DFT results

crystal & functional & height of Cu above the clean surface's top atoms [Å] & displacement of Cu from the lattice site [Å] & distance from Cu to the nearest Al [Å] & distance from Cu to the nearest Ni [Å] & Bader charge of Cu [e] & largest displacement of a host atom [Å] \\
\hline
Al-terminated NiAl(100) with one Ni atom 4.3 Å below the surface replaced by Cu & rev-vdW-DF2 & -4.29 & 0.02 & 2.52 & 2.85 & -1.30 & 0.05 \\